First-principles data

compound	space group	theory	density of states N(E) averaged over approximately EF ± 0.2 eV [states/eV per atom]
Ru2CuAl3 intermetallic	P3m1	WC	0.560
BaAu2Sn2	I4/mmm	HSE12s	0.390